Calculated properties

Task: estimate the DFT-r2SCAN result for NbCo (space group Pm-3m).
Answer: formation energy -0.13 eV/atom

Task: estimate the DFT-PBE result for Ti3NbSb2 (space group Immm).
Answer: formation energy -0.45 eV/atom

Task: estimate the DFT-PBE result for beta-InCl (space group Cmcm).
Answer: formation energy -0.87 eV/atom
When InCl (P213) is measured, the formation enthalpy is -44.6 kcal/mol (single crystal, 298 K).

Task: estimate the DFT-r2SCAN result for Li5TlS4 (space group R-3m).
Answer: formation energy -1.17 eV/atom